Computed values

hybrid DFT (HSE06) run on ZnCd4S4Se in P1 finished: average volume per atom = 24.9 Å^3/atom
DFT (r2SCAN) run on Hf2Au2Al3Ga intermetallic in Fmmm finished: DOS near EF (about ±0.2 eV) = 0.359 states/eV per atom
DFT (PBEsol) run on ScCu2Al3 intermetallic in P6/mmm, at the lattice parameters of YCu2Al3 finished: DOS near EF (about ±0.2 eV) = 0.314 states/eV per atom
DFT (r2SCAN) run on Sn4Ge10SiC in P1, -2.25% (001) biaxial strain finished: a-axis lattice constant = 6.835 angstrom, b-axis lattice constant = 7.966 angstrom, c lattice constant = 8.201 angstrom, theoretical density = 5.582 g/cm³, avg. NN distance rNN = 2.334 angstrom, shortest C–X distance (X in the first shell) = 2.026 angstrom